Calculated properties

## B3O6Sc [P63/m]
diffusion Monte Carlo on cohesion (with LDA's fixed nodes, against r2SCAN) results
ΔE_coh (DMC − DFT): -0.09 eV per atom